PBEsol run on GeMnSc (No. 62) finished: net magnetic moment = 0.00 μB/atom
vdW-DF-cx run on CrN2Nb (No. 8) (remark: doubtful: it includes the strain energy of another functional's geometry) finished: formation energy = -1.23 eV/atom
rVV10 run on BiCrI6 (No. 5) (remark: doubtful) finished: hole mass (harmonic mean over directions) = 1.718 m_e
SCAN+rVV10 run on Ni2Cu3 (Immm), +2% biaxial strain in the (100) plane, other dimensions held finished: density of states within about 0.2 eV of the Fermi level = 0.876 states/eV per atom, largest spin moment on one atom = 0.513 μB
HSE06 run on Li2MnSe4Sn (No. 82), (110) plane strained biaxially by +3% finished: calculated band gap = 2.35 eV; vs measured: unstrained Li2MnSe4Sn (orthorhombic): band gap = 2.03 eV
PBEsol run on Cu2InRhSc4 (No. 166), 4 GPa finished: density of states within about 0.2 eV of the Fermi level = 0.648 states/eV per atom
r2SCAN run on CoNiAl5 (R3m) finished: net magnetic moment = 0.11 μB/atom
SCAN run on CoGaOsZr (No. 216), at the lattice parameters of ZrFeCoGa finished: calculated band gap = 0.00 eV
HSE06 run on As8Ga5In3 (No. 160), R3m atomic arrangement with 12% mixed pairs finished: calculated band gap = 0.58 eV
HSE06 run on CuNi5P (No. 123) finished: density of states within about 0.2 eV of the Fermi level = 0.440 states/eV per atom
HSE12s run on Fe3Hf4Ir (No. 123) (remark: doubtful) finished: volume = 18.1 Å³/atom
r2SCAN+D3(BJ) run on rock-salt HgS (Fm-3m) (remark: doubtful) finished: formation energy = -0.12 eV/atom; vs measured: HgS (cinnabar, P3121): formation enthalpy = -13.9 kcal/mol, or -0.301 eV/atom (red form)
r2SCAN run on kesterite copper zinc tin selenide, sheared by +1.5% between the [100] and [001] axes finished: energy relative to the unstrained cell = 0.631 meV/atom, shear stress = 0.569 GPa
r2SCAN run on HgMgSe3TeZn2 (No. 8), (001) plane strained biaxially by +1.5% finished: hole mass (harmonic mean over directions) = 0.283 m_e, energy relative to the unstrained cell = 2.013 meV/atom, mean in-plane stress, positive in tension = 0.826 GPa
EAM (force field) run on Al2Au2Co (No. 139) finished: bulk modulus = 112 GPa
SevenNet-0 (machine-learned potential) run on TiMo3 (R-3m), -1.5% biaxial strain in the (11-20) plane finished: energy relative to the unstrained cell = 3.032 meV/atom, mean in-plane stress, positive in tension = -1.908 GPa